Compound, Space group, Case, Method, Remark, EA [eV], experiment
ZnNi4O5, "Immm, no. 71", "(105) face, top layer ZnNi4O5, then ZnNi4O5, from the bulk band edges", r²SCAN+U, -, 2.2, -
8H-SiC, -, "(10-10) face, top layer SiC (out of Si3C3), then Si2C2 (out of Si3C3) and Si2C2, from the bulk band edges", r2SCAN, -, 3.8, "SiC (4H, P63mc): electron affinity 3.17 eV"
inverse spinel Zn2SnO4, "Imma, no. 74", "(001) face, top layer Sn2O4, then Zn, from the bulk band edges", r2SCAN, -, 4.2, Zn2SnO4 (Fd-3m): electron affinity 4.1 eV
LiCuVO4, "Imma, no. 74", "(121) face, top layer O, then a half-occupied layer of Li and 3 O, from the bulk band edges", r2SCAN, -, 5.5, -
anti-Ruddlesden-Popper Ca4Sb2O, -, "(101) face, top layer Ca, then Sb, from the bulk band edges", r²SCAN+rVV10, -, 2.0, -
shandite-type Co3InSnS2, -, "(01-12) face, top layer CoInSn, then S, from the bulk band edges", HSE06, -, 3.6, -
scheelite-type ThGeO4, -, "(001) face, top layer 2 O, then ThGe, from the bulk band edges", r2SCAN, -, 2.5, -
CsNdTe2, "R-3m, no. 166", "(10-11) face, top layer a half-occupied layer of Cs, then Te, from the bulk band edges", r²SCAN+rVV10, 4f levels left out, 2.7, -
Ba2YGaTe5, "Cmc21, no. 36", "(010) face, top layer a half-occupied layer of Te, then Te, from the bulk band edges", r²SCAN+rVV10, -, 4.9, -
K6Na3AlSb4, "P63/mmc, no. 194", "(10-10) face, top layer 2 Sb, then 2 K, from the bulk band edges", r²SCAN+rVV10, -, 2.6, -
BeCdSi2P4, "I-4, no. 82", "(110) face, top layer P, then BeSi, from the bulk band edges", HSE06, -, 4.0, -
Ba3(BO3)P, P63/mmc, "(10-10) surface, ending in 2 O over Ba2B, from the bulk band edges", HSE06, -, 0.3, -